{"formula": "GaP(110), otherwise clean", "case": "reaction SiH3* → SiH2* + H* (decomposition of an adsorbed fragment; the group's H moves to a surface Ga atom that is two bonds from its site, and its Si atom bonds to a surface P atom that is three or more bonds from its site) at two bonded surface atoms (Ga-SiH3 and P-H), cell area 1.25 nm²", "xc": "r²SCAN+rVV10", "saddle-point distance R(H···Ga) of the bond formed in the reaction [Å]": 1.76, "saddle-point distance R(Si···P) of the bond formed in the reaction [Å]": 2.75, "TS bond length of the scissile Si-H bond [Å]": 1.86, "lower bound on the imaginary frequency of the transition state [cm-1]": 352}